First-principles data

Compound  Symmetry  System  Functional  Remark  Result
SiO₂ (amorphous, free surface OH: 1.4 nm⁻²)  -  etch step (*O)SiF3 + HF(g) + H2O(g) → *OH + H2O(g) + SiF4(g) (HF breaking the last Si-O back bond, with H2O as the proton's relay; once the site has reacted with 2 HF), Si center with bond distances of 1.56, 1.57 and 1.58 Å to F and 1.59 Å to O before reaction, 1.59 Å bond cleaved, 1.45 nm² simulation cell  HSE06-D3(BJ)//r²SCAN+rVV10  r2SCAN+rVV10 missed its lab check on barriers; a higher saddle may lie on the way; a lower adsorbed state, with the proton already passed, may exist; one patch of a glass that a learned potential made; one site of one small amorphous model; the saddle covers only a later part of the step; the surface is metastable, as it has a lower form  activation barrier relative to the adsorbed reactants 1.09 eV; overall Ea (max. rise from any state to a later one, incl. desorption) 1.58 eV
a-InGaZnO₄ at a low density of 5.53 g/cm³  -  nearest metal to an H on metal at an O vacancy holding one H (charge +1)  LAK ΔSCF on r²SCAN geometries  not checked against measurements; a learned potential made the glass; some sites include a lasting rearrangement of the glass  Ga 2p binding energy shift scatter (1σ, 14 sites where the selected atom is Ga) 0.38 eV; Zn 2p binding energy shift scatter (1σ, 4 sites where the selected atom is Zn) 0.17 eV
diamond cubic Si  Fd-3m  Se on Si's site next to Se on Si's site, net spin 1 μB at charge +1 and 0 μB at charge 0  HISS  depends on the cell's size  ΔQ (+1/0) 0.44 amu^½ Å; max. atomic displacement, +1/0 0.02 Å
clean ruthenium (0001) surface  -  reaction HfCl4 → HfCl3* + Cl* at a full inhibitor layer of pivalic acid (bound by tBuCOOH → C5H9O2* + ½ H2; 3.8 per nm²), 1.57 nm² supercell, gas pressure 10 Pa  transition-state theory on rev-vdW-DF2//r²SCAN+rVV10  not checked against measurements; from a constrained structure, not a true saddle; the top may be a constrained point on the way into the layer; with estimated vibrations  Arrhenius activation energy at 250 °C, relative to the adsorbed state 0.40 eV; log10 of the rate constant from the adsorbed state in s⁻¹ at 250 °C 8.2; decadic logarithm of the reverse reaction rate constant, k in s⁻¹, at 250 °C 0.2; log10 of the probability of reaction per gas-surface collision at 250 °C -5.6
slab model of the monoclinic HfO₂ (111) surface (P21/c, free-standing, 3 cation layers)  -  O → 2 F substitution, 4 per 49 Å² on each side  r²SCAN+rVV10  not checked against measurements  layer-averaged bond length for cation layer 1 (layer 1 outermost, both faces averaged) 2.081 Å; layer-averaged bond length for cation layer 2 (layer 1 outermost, both faces averaged) 2.129 Å